Simulation summary

RPBE on r2SCAN+rVV10 geometries gives a polar Pca2_1 Hf0.5Zr0.5O2(001) slab between the (110) faces of two molybdenum electrodes shorted together (8 cation planes thick, ordered alloy, bcc Mo strained to fit the film, abrupt single-domain model, polarization counted from cubic fluorite, with Nb in place of the metal of the electrode's first plane at its top interface) (remark: not checked against measurements; such voltages were far off in lab checks, mostly with the wrong sign) a built-in potential difference at zero D field (electron SBH, top minus bottom) of -0.44 V.